Computed values

When Mo(C6H6)2 adsorbed on the Mo(321) surface precovered with 6.6 × 10^14 CO/cm² (in-plane cell area 1.67 nm²) is calculated with RPBE//rev-vdW-DF2 (remark: the same calculation in rev-vdW-DF2 missed its lab check on clean surfaces; a bond is so stretched that an adsorbate may be little more than its pieces; an adsorbate's ring lies on the surface, and has nearly left its metal), the change in adsorption energy from the clean surface (positive if weaker) is 2.81 eV.